Simulation summary

Within DD-r²SCANH with spin-orbit coupling, H3 N1 O6 Sr2 (P$\bar{6}$2m) is found to have an offset of the lowest direct gap above the band gap computed with DD-r²SCANH of 0.53 eV.

orthorhombic calcium metastannate was studied in DD-r²SCANH with spin-orbit coupling, where its offset of the lowest direct gap above the band gap computed with DD-r²SCANH equals 0.09 eV.

Within DD-r²SCANH with spin-orbit coupling, Li$_{2}$GeO$_{3}$ (lithium metagermanate) (Cmc2$_{1}$) is found to have an offset of the lowest direct gap above the band gap computed with DD-r²SCANH of 0.03 eV.

Be1 Ge1 N2 (Pmc2$_{1}$) was studied in DD-r²SCANH with spin-orbit coupling, where its offset of the lowest direct gap above the band gap computed with DD-r²SCANH equals 0.00 eV.